Calculated properties

According to r2SCAN meta-GGA, the recoil ejection of Al from the surface of bare α-Al2O3(1-102) (PKA: Al with 5 Al–O bonds to the surface, depth from topmost atom: 0.41 Å, direction: outward normal, cell: 1.22 nm², temperature: 0 K) has a mean length of its Al-O bonds to the surface (before the kick) of 1.87 Å, a Bader charge on the kicked Al atom before the kick of 2.49 e and an avg. Bader charge (bonded O neighbors, pre-kick) of -1.66 e.